DFT results

At the the RPA on formation and cohesion (on r2SCAN's orbitals) level, Ba₂OTe (space group P4/nmm, no. 129) shows a cohesive energy by the RPA of 4.55 eV per atom and a formation energy by the RPA of -2.49 eV per atom.